Computed values

## intermetallic Ta7Mo (#123), Re replacing Mo, 1 of 4 replaced
DFT (r2SCAN) results
density of states within about 0.4 eV of the Fermi energy: 1.121 states/eV per atom

## intermetallic In6Al7 (#166), neutral Al vacancy (12-fold site), supercell size: 26 atoms
hybrid DFT (HSE06) results
density of states within about 0.4 eV of the Fermi energy: 0.362 states/eV per atom

## La2ScGe2 (lanthanum scandium germanide) (#127)
DFT (LDA) results
density of states within about 0.4 eV of the Fermi energy: 0.857 states/eV per atom

## Mn5Si3-type pentaniobium trisilicide, Bi replacing Si, 16.7% Bi-doped
DFT (r2SCAN) results
remark: doubtful: the average over energy may be far from the value at the Fermi level itself, and can even change the other way
density of states within about 0.4 eV of the Fermi energy: 0.534 states/eV per atom

## HfNbPtS6 (P3m1), neutral S vacancy (site 3 of 6), 36-atom cell
rVV10 results
density of states within about 0.4 eV of the Fermi energy: 0.237 states/eV per atom

## intermetallic Mg3Pt2Sn2 (#194), Cu replacing Mg (11-fold site), 1 of 18 replaced
hybrid DFT (HSE06) results
density of states within about 0.4 eV of the Fermi energy: 0.262 states/eV per atom

## Sc2Rh5CuB2 (scandium rhodium copper boride) (#127), neutral Sc-on-Rh antisite defect (4-fold site), supercell size: 40 atoms
hybrid DFT (HSE06) results
density of states within about 0.4 eV of the Fermi energy: 0.329 states/eV per atom

## W2GeSi3 (P21/m), neutral W vacancy (next to 2 Ge and 8 Si), 24-atom cell
DFT (r2SCAN) results
density of states within about 0.4 eV of the Fermi energy: 0.140 states/eV per atom

## Hf5ZrC3N3 (P3m1)
HSEsol results
density of states within about 0.4 eV of the Fermi energy: 0.184 states/eV per atom

## intermetallic TiNi2Al3 (#123)
hybrid DFT (HSE06) results
density of states within about 0.4 eV of the Fermi energy: 0.378 states/eV per atom

## intermetallic Er2Ru3AuSn2 (#115)
DFT (r2SCAN) results
density of states within about 0.4 eV of the Fermi energy: 0.423 states/eV per atom
spin polarization near the Fermi level: -19.45 %
largest local spin magnetic moment μ_spin: 2.975 μ_B
mixing energy relative to ErAu2Sn and ErRu2Sn in the Fm-3m structure: 30.28 meV atom⁻¹

## Sn4S5Te3 (#156), Cl replacing S (site 4 of 5), 1 of 15 replaced
r2SCAN+D3(BJ) results
density of states within about 0.4 eV of the Fermi energy: 0.338 states/eV per atom